Within RPBE, Ge in fcc Al: grain-boundary diffusion, Σ9 (221)[11̄0] symmetric tilt (remark: the same calculation in r2SCAN missed its lab check) is found to have a segregation energy referenced to the solute's lowest-energy site in bulk Al (negative values favor segregation) of -0.23 eV.